amorphous oxide with a metal composition of In:Ga:Zn = 2:1:1, Zn atom (neighbours O at 1.95, 2.00 and 2.01 Å; H at 1.65 Å; nearest metal Zn at 3.02 Å; 1.65 Å from the defect) at an O vacancy holding one H (charge -1; as H on metal; the missing O was bonded to 1 In, 1 Ga and 2 Zn; nearest metals In at 1.8 Å, Zn at 2.0 Å, Zn at 2.3 Å, Ga at 2.7 Å and Ga at 3.5 Å) by r²SCAN ΔSCF (remark: not checked against measurements; a learned potential made the glass; it may ionize in a larger cell; metals trap two of the electrons, and in HSE06 such forms are almost never as stable as charge +1; without the cell's charged background, about 0.2 eV higher per unit of positive charge) → Zn 2p chemical shift in binding energy, referenced to the average of all Zn sites in the defect-free film 0.27 eV